[DD-PBE0 on HSE06 geometries] monoclinic HfO2 in P21/c, Ta on Hf's site, charge 0, spin 1/2, about C1 symmetry, nucleus: O with 2 Hf at 2.04 to 2.14 Å and 1 Ta at 2.05 Å, 2.05 Å from the atom with the most spin (remark: the sign means little, as η is near 1): ¹⁷O nuclear quadrupole coupling e²Qq/h = -1.47 MHz